## Cu2GeS3 [Fdd2], (010) surface, 11.2 Å film
r²SCAN results
CBM depth below vacuum: 4.42 eV

## PdTiGe [P6₃mc], (112̄0) slab, 4.2 Å thin film
LDA results
density of states within about 0.2 eV of the Fermi energy: 0.876 states/eV per atom